First-principles data

Crystal & Symmetry & System & Method & Remark & Formation energy [eV] \\
\hline
ZrNb3N4 & P-6m2, hexagonal & neutral point defect V_N (next to 6 Nb), 32-atom supercell, elemental reference states & HSE06 & doubtful: it includes the strain energy of another functional's geometry & 3.3 \\
LaCu3Ga4 & P4/mmm, tetragonal & neutral point defect V_Cu (5-fold site), 32-atom supercell, elemental reference states & PBEsol & - & 0.9 \\